First-principles data

Bi3SI3 (space group P21/m) / r²SCAN+rVV10 / cell volume per atom: 39 A^3/atom
Be2NaP2 (space group P-3m1) / anisotropic Eliashberg theory in PBEsol / critical temperature within the anisotropic Migdal–Eliashberg formalism: 3.2 K
Ga2Se2S (space group Imm2) / r²SCAN+rVV10 with independent particles and r²SCAN+rVV10's gap, where absorption reaches 1 per μm (remark: by direct transitions alone, 0.40 eV above the indirect gap) / absorption onset (α = 1 μm⁻¹): 2.21 eV
SnY2Te (space group R-3m) / r2SCAN / net magnetic moment μ: 0.0 μB/atom
CaTl3O (space group P4/mmm) / r²SCAN+rVV10 / cell volume per atom: 23 A^3/atom
Ho2O2CN2 (space group P-3m1) / r2SCAN (remark: 4f levels left out) / calculated lowest direct bandgap: 4.38 eV
CdMgLi (space group Cmcm) / r2SCAN / heat of formation: -0.2 eV/atom
GaTeI (space group P3m1) / r²SCAN+D4 / cell volume per atom: 35 A^3/atom